When V4CrNi (space group P4/mmm) is calculated with HSEsol (remark: without LO-TO splitting), the highest Γ-point phonon frequency is 346 cm⁻¹.